Simulation summary

* non-crystalline InGaZnO4 formed by cooling at 270 kelvin per picosecond, O atom (bonded to 3 In and 1 Ga; 2.74 Å from the defect) at an O vacancy holding one H (charge +1; as H on metal; the missing O was bonded to 2 In and 1 Ga; nearest metals Ga at 1.9 Å, In at 2.1 Å, In at 2.5 Å, Ga at 3.5 Å and In at 3.5 Å): LAK on r2SCAN geometries (remark: such values missed their lab check; a learned potential made the glass) quadrupole coupling C_Q of ¹⁷O 2.85 MHz